DFT results

crystal, symmetry, method, result
Ta2AsP, Imm2, HISS, computed band gap 0.0 eV
MoPt2Zn, P4/mmm, PET-OMat-S (machine-learned potential), shear modulus (Hill average) 86.47 GPa; Young's modulus (Hill average) 227.4 GPa; elastic constant C11 367.9 GPa; elastic constant C12 109.6 GPa; elastic constant C13 158.5 GPa; elastic constant C33 264.9 GPa